Simulation summary

We ran r2SCAN meta-GGA on BaZnNpO<sub>5</sub> [C2/c] and found that its electron DOS effective mass is 3.9 m₀, its N<sub>C</sub> (300 K) is 1.9e+20 cm⁻³, its gap to the next-higher conduction band in the same spin channel is 0.03 eV, its valence band DOS mass is 41 m₀, its N<sub>v</sub> at 300 K is 6.7e+21 cm⁻³ and its separation of the two highest valence bands in the VBM spin channel is 0.31 eV.
We ran r2SCAN meta-GGA on CaMn<sub>2</sub>Bi<sub>2</sub> [P2<sub>1</sub>/m] and found that its electron DOS effective mass is 1.4 m₀, its N<sub>C</sub> (300 K) is 4.3e+19 cm⁻³, its gap to the next-higher conduction band in the same spin channel is 0.08 eV, its effective hole mass is 0.50 m₀, its valence band DOS mass is 1.6 m₀ and its N<sub>v</sub> at 300 K is 5.1e+19 cm⁻³.
We ran r2SCAN meta-GGA on K<sub>2</sub>CO<sub>3</sub> [P6<sub>3</sub>/mmc] and found that its effective hole mass parallel to the ab plane is 2.6 m₀ and its m<sub>h</sub>* along c is 27 m₀.
We ran r2SCAN meta-GGA on Y<sub>4</sub>Ni<sub>2</sub>Ru [C2/m] and found that its CIE L* is 77, its CIE a* is -1, its CIELAB b* is -1 and its CIELAB chroma C* is 1.
We ran r2SCAN meta-GGA on ordered Sr<sub>0.5</sub>Ca<sub>0.5</sub>MgSn [P-3m1] and found that its wavelength of the dip in R(λ) is 410 nm and its reflectance at the dip is 50 %.
When CsAgIn<sub>2</sub>Cl<sub>8</sub> [R-3] is calculated with r2SCAN + spin-orbit coupling, the SOC-induced valence-band spin splitting is 0.00 meV, the spin-splitting coefficient α<sub>VB</sub> is 0.00 eV Å, the conduction band spin-splitting energy is 0.00 meV and the conduction-band spin-splitting coefficient α is 0.00 eV Å.
When Fe5Ni3 [Fmmm] is calculated with r2SCAN meta-GGA, the ε<sub>1</sub> at 633 nm is -5.1 and the imaginary permittivity ε″ at 633 nm is 22.
When CaLaIrO<sub>6</sub> [P-31c] is calculated with HSE06 hybrid DFT, the largest magnitude of the magnetisation integrated over one Ir-centred atomic sphere is 0.80 Bohr magnetons and the largest magnitude of the magnetisation integrated over one O-centred atomic sphere is 0.12 Bohr magnetons.
We ran r2SCAN meta-GGA on LaCoRuGa<sub>2</sub> [I-4m2] and found that its mean atoms-in-molecules (AIM) basin volume for La is 21.4 Å3, its mean atoms-in-molecules (AIM) basin volume for Co is 15.6 Å3, its mean atoms-in-molecules (AIM) basin volume for Ru is 20.4 Å3 and its mean atoms-in-molecules (AIM) basin volume for Ga is 16.7 Å3.
When Na<sub>6</sub>AuBr<sub>8</sub> [I4/mmm] is calculated with r2SCAN+rVV10, the mean atoms-in-molecules (AIM) basin volume for Na is 9.4 Å3, the mean atoms-in-molecules (AIM) basin volume for Au is 21.9 Å3 and the mean atoms-in-molecules (AIM) basin volume for Br is 40.1 Å3.
We ran r2SCAN+rVV10 shifted to the HSE06 gap on C5H6O2S3Se [P21/c] and found that its b-axis refractive index at 589 nm is 2.03, its refractive index n at 35° from [100] (λ = 589 nm) is 2.04 and its index of refraction at 589 nm for light polarized 44° from the c-axis is 2.27.
When SrAuScS<sub>3</sub> [Pnma] is calculated with r2SCAN meta-GGA, the principal EFG component V<sub>zz</sub> at the Sr site is 3.21 ×10²¹ V/m², the EFG asymmetry parameter η at the Sr site is 0.23, the magnitude of the Sr quadrupole coupling constant is 23.7 MHz, the frequency of the uppermost Sr NQR line is 3.93 MHz, the principal EFG component V<sub>zz</sub> at the Sc site is -1.40 ×10²¹ V/m² and the EFG asymmetry parameter η at the Sc site is 0.83.
We ran r2SCAN shifted to the HSE06 gap on Ta<sub>2</sub>FePtSn<sub>2</sub> [I-42d] and found that its calculated absorption onset energy minus bandgap is 0.74 eV, its direct absorption onset at α = 10 μm⁻¹ is 2.23 eV, its α<sub>direct</sub> at λ = 589 nm is 0.46 per μm and its ideal solar conversion efficiency of a 0.5 micron thick PV cell without phonon-assisted absorption is 13.9 %.
We ran r2SCAN+U on LiCu(SO4)(OH) [P21/m] and found that its principal EFG component V<sub>zz</sub> at the Li site is -0.133 ×10²¹ V/m², its EFG asymmetry parameter η at the Li site is 0.80, its magnitude of the Li quadrupole coupling constant is 0.128 MHz, its frequency of the uppermost Li NQR line is 0.071 MHz, its principal EFG component V<sub>zz</sub> at the Cu site is -16.5 ×10²¹ V/m² and its EFG asymmetry parameter η at the Cu site is 0.47.
When ordered Hg<sub>0.5</sub>Cd<sub>0.5</sub>Te [I-42d] is calculated with r2SCAN+rVV10, the single-crystal elastic constant C11 is 53.1 GPa, the single-crystal elastic constant C12 is 37.8 GPa, the single-crystal elastic constant C13 is 37.9 GPa, the single-crystal elastic constant C33 is 53.3 GPa, the single-crystal elastic constant C44 is 19.7 GPa and the single-crystal elastic constant C66 is 19.6 GPa.
When Zr2TiNi [P4mm] is calculated with r2SCAN meta-GGA, the Ti–Ni nearest-neighbor distance is 2.55 Å, the Zr–Ni nearest-neighbor distance is 2.86 Å and the Zr–Ti nearest-neighbor distance is 3.00 Å.
We ran r2SCAN meta-GGA on Ba2Pd6AlB [R-3m] and found that its mean Bader charge on barium atoms is 1.26 e, its mean Bader charge on palladium atoms is -0.66 e, its mean Bader charge on aluminum atoms is 1.40 e and its mean Bader charge on boron atoms is 0.04 e.
We ran r2SCAN meta-GGA on Sr<sub>2</sub>IrGe [Amm2] and found that its single-crystal elastic constant C11 is 88.7 GPa, its single-crystal elastic constant C12 is 27.5 GPa, its single-crystal elastic constant C13 is 33.8 GPa, its single-crystal elastic constant C22 is 75.2 GPa, its single-crystal elastic constant C23 is 32.3 GPa and its single-crystal elastic constant C33 is 73.7 GPa.
When Zr<sub>8</sub>O<sub>2</sub>N [P-3m1] is calculated with r2SCAN meta-GGA, the Zr–O nearest-neighbor distance is 2.08 Å and the Zr–N nearest-neighbor distance is 2.24 Å.
When Ag<sub>2</sub>BeGeS<sub>4</sub> [I-4] is calculated with r2SCAN meta-GGA, the effective hole mass parallel to the ab plane is 1.3 m₀ and the m<sub>h</sub>* along c is 1.9 m₀.
When Fe<sub>3</sub>Co [Immm] is calculated with r2SCAN meta-GGA, the net magnetization is 2.48 μB per atom. Experiment gives Fe3Co (phase not stated) a saturation moment per atom of 2.5 μB (approximate peak value of Fe-Co alloys near this composition).
We ran r2SCAN meta-GGA on Np<sub>2</sub>MnIr<sub>3</sub> [R-3m] and found that its product of resistivity and electron mean free path along the least favourable axis is 14.5 ×10⁻¹⁶ Ω m² and its transport spin polarisation is -29 %.
We ran r2SCAN shifted to the HSE06 gap on SrAgAlF<sub>6</sub> [P-31c] and found that its ordinary index n<sub>o</sub> at 589 nm (E ⊥ c) is 1.47 and its index of refraction for c-polarized light (589 nm) is 1.45.
We ran r2SCAN+rVV10 on C<sub>6</sub>H<sub>4</sub>KN<sub>3</sub>O<sub>3</sub>S [P2<sub>1</sub>2<sub>1</sub>2<sub>1</sub>] and found that its electron DOS effective mass is 11 m₀, its N<sub>C</sub> (300 K) is 9.1e+20 cm⁻³, its splitting between the lowest and second-lowest conduction bands is 0.00 eV, its effective hole mass is 9.6 m₀, its valence band DOS mass is 7.7 m₀ and its N<sub>v</sub> at 300 K is 5.4e+20 cm⁻³.